Computed values

Au$_{6}$Al$_{2}$Ge [C2/m, No. 12] by DFT (r2SCAN) => Bader volume averaged over Au sites 22.4 Å^3, Bader volume averaged over Al sites 6.9 Å^3, Bader volume averaged over Ge sites 15.1 Å^3